First-principles data

Within r2SCAN+rVV10, a wurtzite-phase Al0.67Sc0.33N(0001) layer between two molybdenum (110) contacts held at the same potential (8 cation planes thick, ordered alloy with zigzag chains of the rarer cation, bcc Mo strained to fit the film, abrupt single-domain model, with 1/3 H added for each outermost cation at its top interface, polarized toward the top interface, at the interface that the polarization points away from) (remark: not checked against measurements) is found to have a surface density of contacts between the film's Sc and the electrode's Mo of 15.7 per nm², a shortest contact distance between film Sc and electrode Mo atoms of 2.74 Å and an average length of interfacial contacts between Sc atoms of the film and Mo atoms of the electrode of 3.28 Å.